DFT results

ordered Cd$_{0.8}$Zn$_{0.2}$Te [Imm2], -3% (001) biaxial strain by vdW-DF-C09 => E$_{strain}$ 7.837 meV/atom, average in-plane normal stress (+ tensile, − compressive) -1.282 GPa
Ag1 Br1 Cl1 Na1 [R3m], +1.5% (0001) biaxial strain by PBEsol => E$_{strain}$ 1.217 meV/atom, average in-plane normal stress (+ tensile, − compressive) 0.629 GPa
Ag1 Co4 [C2], under +4.5% shear between [100] and [010] by EAM (force field) => E$_{strain}$ 3.753 meV/atom, shear stress 2.118 GPa
ordered ScIn$_{0.5}$Ga$_{0.5}$O$_3$ [P$\bar{3}$m1], +1% (0001) biaxial strain by LDA => E$_{strain}$ 2.963 meV/atom, average in-plane normal stress (+ tensile, − compressive) 4.128 GPa
Al2 Ga3 In1 N6 [Cm], +0.5% (001) biaxial strain by PET-MAD-S 1.6 (machine-learned potential) => E$_{strain}$ 0.600 meV/atom, average in-plane normal stress (+ tensile, − compressive) 1.673 GPa
B2 Ir2 Zn1 [I4/mmm], -3.6% biaxial strain in (001), no Poisson relaxation by PBE => E$_{strain}$ 51.56 meV/atom, average in-plane normal stress (+ tensile, − compressive) -21.99 GPa
CuAu-ordered GaP$_{0.5}$As$_{0.5}$, -3% (001) biaxial strain by PBEsol => E$_{strain}$ 16.79 meV/atom, average in-plane normal stress (+ tensile, − compressive) -4.261 GPa
2H-tungsten diselenide [P6$_3$/mmc], +1.6% (0001) biaxial strain by GFN1-xTB (tight binding) => E$_{strain}$ 5.935 meV/atom, average in-plane normal stress (+ tensile, − compressive) 3.053 GPa
Sb$_2$Te$_3$ (antimony tritelluride) [R$\bar{3}$m], +2% (0001) biaxial strain by r²SCAN+D3(BJ) => E$_{strain}$ 5.784 meV/atom, average in-plane normal stress (+ tensile, − compressive) 1.398 GPa
C4 Nb1 Ti7 [R3m], +1.2% (10$\bar{1}$0) biaxial strain by PET-MAD-S 1.6 (machine-learned potential) => E$_{strain}$ 2.087 meV/atom, average in-plane normal stress (+ tensile, − compressive) 2.294 GPa
defect chalcopyrite mercury gallium selenide, -0.75% axial strain in the [001] direction by CHGNet 0.3.0+D3(BJ) (machine-learned potential) => E$_{strain}$ 0.113 meV/atom, longitudinal stress in uniaxial tension (+) or compression (−) -0.182 GPa
monoclinic BaBiO3 [C2/m], +4.5% shear strain between [010] and [001] by PBEsol => E$_{strain}$ 4.167 meV/atom, shear stress 2.009 GPa
Co5 Ni1 Ru1 [Cm], +1.2% axial strain in the [010] direction by PET-OMat-S (machine-learned potential) => E$_{strain}$ 1.240 meV/atom, longitudinal stress in uniaxial tension (+) or compression (−) 2.834 GPa
Fe1 K1 S1 Se1 [Cc], +1.2% (001) biaxial strain by MACE-MPA-0 (machine-learned potential) (remark: not the ground state) => E$_{strain}$ 0.776 meV/atom, average in-plane normal stress (+ tensile, − compressive) 0.392 GPa
Ru3 Ti2 W1 [Cmmm], -1% axial strain in the [100] direction by PET-MAD-S 1.6 (machine-learned potential) => E$_{strain}$ 0.924 meV/atom, longitudinal stress in uniaxial tension (+) or compression (−) -1.985 GPa
Hf3ZrNb2N6 [P3m1], +1.2% biaxial strain in the (0001) plane by PET-OMat-S (machine-learned potential) => E$_{strain}$ 3.654 meV/atom, average in-plane normal stress (+ tensile, − compressive) 4.218 GPa